With PBEsol, we obtain for Rb4HClBr2 (space group P2/m) a min. optical phonon freq. at Γ (imag. as negative) of 34.39 cm⁻¹, an average high-frequency dielectric constant of 2.614 and a long-wavelength index of refraction (isotropic average) of 1.617.
With HSE06, we obtain for HfRh4In2Si (space group P4/mmm) (under biaxial strain of -2% in the (001) plane) a DOS within ~0.2 eV of EF of 0.301 states/eV per atom and a mean in-plane stress σ∥ (positive = tensile) of -6.115 GPa.
With rev-vdW-DF2, we obtain for Hf4ZrS10 (space group P-3m1) a calculated minimum vertical band gap of 1.502 eV.
Calculations on FeCoNi6B4 (space group Amm2) with optB88-vdW yield a DOS within ~0.4 eV of EF of 0.764 states/eV per atom, an electron spin polarization in an energy window around EF of -19.45 % and a largest single-site spin moment (m_max) of 2.082 Bohr magnetons.
With PBEsol, we obtain for Ir8Ag (space group I4/mmm) a unit cell dimension a of 9.964 Å, a length of lattice vector c of 2.664 Å, a ρ of 20.66 g/cm³ and a ⟨dNN⟩ of 2.619 Å.
With HSE06+D3(BJ), we obtain for C13H12N2O2 (space group P-1) (pressurized to 2 GPa) a calculated band-gap energy of 3.50 eV.
With HSE06, we obtain for In6GaN7 (space group R3) (ε_[1-100] = -1.2%, uniaxial) a calculated band-gap energy of 0.72 eV.
Calculations on KSrSb (space group P4/nmm) with PBEsol yield an electron band mass of 0.22 m_e.
Calculations on MgPt4PdSb (space group P4/mmm) (-0.75% biaxial strain in the (001) plane) with HSE06 yield a DOS within ~0.2 eV of EF of 0.242 states/eV per atom.
Calculations on CaB2GeO6 (space group R-3) with r2SCAN yield a Hill-averaged shear modulus GH of 75.31 GPa, an aggregate Young's modulus Y (VRH) of 192.2 GPa, a stiffness matrix element C11 of 342.2 GPa, a stiffness matrix element C12 of 97.82 GPa and a stiffness matrix element C13 of 82.53 GPa.
Calculations on CsCl-type LuZn (under biaxial strain of -2.4% in the (001) plane) with PBEsol yield a calculated band-gap energy of 0.00 eV.
With TASK, we obtain for Nb4Co5Ni3 (space group Pm) a DOS within ~0.4 eV of EF of 1.304 states/eV per atom.
Calculations on Sr3Mg2Ag2Bi4 (space group P-3m1) (+1.2% biaxial strain in the (0001) plane) with r2SCAN yield a volume per atom of 31.7 Å³/atom.
With HSE06+D3(BJ), we obtain for SbSe (space group Imm2) (under biaxial strain of -3% in the (010) plane) a calculated band-gap energy of 0.00 eV.
With AM05, we obtain for 3C-SiC (space group F-43m) (under biaxial strain of -1% in the (111) plane) a directionally averaged hole effective mass (harmonic mean) of 0.510 m_e, a strain energy per atom of 4.084 meV/atom and a mean in-plane stress σ∥ (positive = tensile) of -6.187 GPa. When unstrained SiC (3C, F-43m) is measured, the hole mass is 0.45 m_e.
With r2SCAN, we obtain for Mg2Pd6B (space group Fm-3m) a volume per atom of 14.6 Å³/atom.